NaLiRhO3 (C2/m, #12)
functional: r²SCAN
DOS at the Fermi level: 0.56 per eV per atom

Sr3Ir2C (C2/c, #15)
functional: r²SCAN
Im ε_inter at ħω = 3 eV: 8.0
Im ε_inter at ħω = 5 eV: 4.7

PaOBr2 (R3m, #160)
functional: r2SCAN+rVV10
Pa 6d partial density of states at the Fermi level per eV per Pa atom: 0.010
Pa 5f partial density of states at the Fermi level per eV per Pa atom: 0.16
O 2p partial density of states at the Fermi level per eV per O atom: 0.002
Br 4p partial density of states at the Fermi level per eV per Br atom: 0.002

LaVS3 (Pnma, #62)
functional: r²SCAN
occupied S 3p band centre relative to the VBM: -3.16 eV

TlHfS2Cl (P2_1/m, #11)
functional: r2SCAN+rVV10
atomic volume: 26 Å^3/atom

RbEuW2O8 (C2/c, #15)
functional: r²SCAN
computed smallest valence-to-conduction band separation at the same k-point: 0.56 eV
computed Eg^SOC: 0.58 eV

LaIn2Ge (P4mm, #99)
functional: r²SCAN
Vzz(La): 5.89 ×10²¹ V/m²
EFG asymmetry parameter η at the La site: 0.00
magnitude of the La quadrupole coupling constant: 29.4 MHz
position of the highest-frequency peak in the lanthanum NQR spectrum: 6.29 MHz
Vzz(In): 5.80 ×10²¹ V/m²
EFG asymmetry parameter η at the In site: 0.97

ReMnIr6 (P4/mmm)
functional: r²SCAN
Ir–Ir nearest-neighbor distance: 2.69 angstrom
shortest Re–Ir distance: 2.69 angstrom
shortest Mn–Ir distance: 2.71 angstrom

BaCu3Al2 (Cmcm)
functional: r²SCAN
modulus of elasticity in shear: 35.0 GPa
Young's modulus: 89.9 GPa
Poisson's ratio σ: 0.28
calculated density: 5.64 g cm⁻³
bulk modulus B: 68.6 GPa
universal elastic anisotropy index: 0.38

La2MnSi2 (C2/m, #12)
functional: r²SCAN
number of electrons in occupied 3p states per Si atom: 3.1
centre of gravity of the occupied Si 3p states with respect to the Fermi energy: -2.22 eV

MgIr4Ga3 (P4/mmm)
functional: r²SCAN
volume-specific absorption cross-section σ_abs/V of a small sphere in H₂O (400–700 nm): 15 μm²/μm³
volume-specific absorption cross-section σ_abs/V of a small sphere in H₂O (700–1350 nm): 7.6 μm²/μm³

Mn5Ga2Al (I4/mmm, #139)
functional: r²SCAN
formation energy from the elements: -0.2 eV atom⁻¹

Ca8Pd2Al (C2/m, #12)
functional: r²SCAN
volume-specific absorption cross-section σ_abs/V of a small sphere in H₂O (400–700 nm): 46 μm²/μm³
volume-specific absorption cross-section σ_abs/V of a small sphere in H₂O (700–1350 nm): 5.7 μm²/μm³

Tl2USb2S6 (P-1, #2)
functional: r2SCAN+rVV10
hole effective mass at 26° from [1−10]: 11 m_e
hole effective mass at 20° from [01−1]: 44 m_e

cubic spinel Zn2GeO4
functional: r²SCAN
average QTAIM charge of Zn: 1.39 e
average QTAIM charge of Ge: 2.43 e
average QTAIM charge of O: -1.30 e

HfNi15Al4 (P4/mmm, #123)
functional: r²SCAN
total spin magnetic moment with spin-orbit coupling: 3.44 μB per formula unit

ScZr2Ti3N6 (C2/m, #12)
functional: r²SCAN
bare conduction-electron plasma energy Ep: 6.04 eV
lowest principal unscreened plasma frequency: 5.73 eV
lowest plasmon excitation energy: 14.96 eV
localised surface plasmon Q factor (−ε1/ε2) for 633 nm light: 2.9
absorptance averaged over the solar spectrum in the opaque limit: 27 %
VLT (10 nm film): 72 %

GaCrMoO6 (P42nm)
functional: r2SCAN+U
⟨V_Bader⟩(Ga): 6.9 Å3
⟨V_Bader⟩(Cr): 7.6 Å3
⟨V_Bader⟩(Mo): 8.3 Å3
⟨V_Bader⟩(O): 11.7 Å3

Lu2FeTiO6 (P-1, #2)
functional: r2SCAN+U
computed band gap: 2.0 eV

SrCu2GeS4 (Pmn2_1, #31)
functional: r²SCAN
effective mass of electrons along the crystallographic c axis: 0.23 m_e
me*[100]: 0.25 m_e
electron effective mass along b: 0.27 m_e

Sc4Rh2Ga (R-3m, #166)
functional: r²SCAN
computed band gap: 0.0 eV

PbTi3O7 (P2_1/m, #11)
functional: r²SCAN
K/G: 2.06
speed of sound (longitudinal): 6.58 km/s
transverse acoustic velocity: 3.57 km/s
Debye velocity: 3.99 km/s
characteristic Debye temperature Θ: 516 K
κ_min: 1.4 W/m-K

La2CuAu2 (C2/m)
functional: r²SCAN
La 5d partial density of states at the Fermi level per eV per La atom: 1.18
La 4f partial density of states at the Fermi level per eV per La atom: 0.13
Cu 3d partial density of states at the Fermi level per eV per Cu atom: 0.065
Au 5d partial density of states at the Fermi level per eV per Au atom: 0.061

BaPt2Ga5 (Immm, #71)
functional: r²SCAN
hyperbolic bandwidth: 0.00 eV
mean interband ε″ (800–2500 nm): 34